First-principles data

Calculations on the sulfur dopant replacing germanium at site 3 of atomic plane 2 (coordinated by 2 Ge and 2 Si) at the interface between Si0.5Ge0.5 and amorphous Ti0.50(Si,Ge)0.50, wide sample 1 with r2SCAN meta-GGA yield a ΔV on dopant incorporation of -1.14 Å^3, an energy remaining after the dopant is removed of 0.0022 eV and an absolute residual ΔV after dopant removal of 0.27 Å^3. With r2SCAN (VASP, relaxed), we obtain for the Se-doped a-Ti0.50(Si,Ge)0.50/Si0.5Ge0.5 interface (sample 21, dopant on Si site 2 of the film, next to 4 Ti, 2 Ge and 1 Si) an E_seg relative to the bulk of -3.16 eV, a change in n-type Schottky barrier height of 0.200 eV and a ΔV on dopant incorporation of 3.88 Å^3. Calculations on O/Nb(110) at +4% strain with PET-MAD (a learned potential) yield an adsorption energy of oxygen at a coverage of 1/4 ML of -6.00 eV, a differential O adsorption energy from 1/4 to 1/2 ML of -5.84 eV, an incremental adsorption energy of O from 1/2 to 1 ML coverage of -5.29 eV and a surface-normal vibrational wavenumber of O at 1/4 ML of 466 cm^-1. With BEEF-vdW (Quantum ESPRESSO), we obtain for O/Pt(111) at -2.5% strain an adsorption energy of oxygen at a coverage of 1/4 ML of -0.797 eV, a differential O adsorption energy from 1/4 to 1/2 ML of -0.136 eV, an incremental adsorption energy of O from 1/2 to 1 ML coverage of 0.951 eV and a surface-normal vibrational wavenumber of O at 1/4 ML of 460 cm^-1. Calculations on P for Si in plane 1 (site 2, with 3 Co and 4 Si as neighbours) at a contact of amorphous Co0.50Si0.50 on Si, sample 1 with PET-MAD (a learned potential, unrelaxed) yield an E_seg relative to the bulk of -0.057 eV. Calculations on the As-doped a-Ti0.50(Si,Ge)0.50/Si0.5Ge0.5 contact (sample 10, dopant on Ge site 4 in plane 2, next to 2 Ti, 2 Ge and 1 Si) with PET-MAD (a learned potential, unrelaxed) yield an E_seg relative to the bulk of -0.37 eV. With PET-MAD (a learned potential), we obtain for a Σ3(111) grain boundary in Cu with O in hole 1 and O for its roomy atom and its tight atom taken out, in a 7-fold cell a segregation energy per defect of -0.344 eV, a GB energy of 0.0856 J/m² and an excess volume per unit area of 0.639 angstrom. Calculations on the Ru(10-12) GB with S_i at site 2 with PET-MAD (a learned potential) yield a segregation energy per defect of -0.841 eV, a GB energy of -0.0458 J/m² and an excess volume per unit area of 0.665 angstrom. Calculations on As hopping along Ge(for Si³⁺)-NH(for O)-Si⁴⁺ at a Si(111)/SiO2 interface, model A (across 33: Si-O-Si 149°) at -2.5% strain with PET-MAD (a learned potential) yield a formation energy (reference: atom in c-Si) of 3.22 eV and an energy difference for the hop (final minus initial) of 0.877 eV. With PET-MAD (a learned potential), we obtain for Pb migration along the Si⁰–Si³⁺–O path at the Si(001)/SiO2 interface (model A, entry 5, Si–Si = 2.33 Å, Si–O–Si = 131°) a formation energy (reference: atom in c-Si) of 3.06 eV and an energy difference for the hop (final minus initial) of 0.126 eV. Calculations on Sn substituting for Ge in plane 3 of the Si0.5Ge0.5/amorphous Ni0.50(Si,Ge)0.50 interface (site 4, coordinated by 4 Si, sample 2) with a tunnelling model on r2SCAN (VASP, relaxed) yield a common logarithm of the specific contact resistance ρc in Ω·cm² of -8.91. With the mean of r2SCAN and BEEF-vdW, we obtain for atomic oxygen on the Mo(110) surface following a 20 L O2 exposure at 250 K an adsorption energy of the last-adsorbed oxygen atoms of -3.22 eV and an average E_ads of O of -3.82 eV. With BEEF-vdW (VASP), we obtain for atomic oxygen on the Zr(0001) surface following a 1 L O2 exposure at 450 K an adsorption energy of the last-adsorbed oxygen atoms of -5.77 eV and an average E_ads of O of -5.76 eV. Calculations on a Σ = 13 (320) molybdenum grain boundary with S in place of the tightly packed Mo atom with LDA (SIESTA, on a learned potential's structure, basis: double-ζ polarised) yield a specific resistance γR of 0.7923 fΩ m². Calculations on the Li diffusion step along Si(0)–Si(II)–O at the model A (001) Si–SiO2 interface strained by +8.0% (entry 20, 2.36 Å Si–Si bond, 139° Si–O–Si angle, total charge +1) with HSE06 (VASP, on a learned potential's structure) yield an energy difference for the hop (final minus initial) of -0.736 eV and a hopping barrier of 0.0735 eV. Calculations on a-Ti0.50Si0.50/Si interface model 21 with B_Si in plane 3 (site 1, 4 Si in the first shell) with HSE06 + SOC yield an E_seg relative to the bulk of -0.759 eV and a change in n-type Schottky barrier height of 0.646 eV.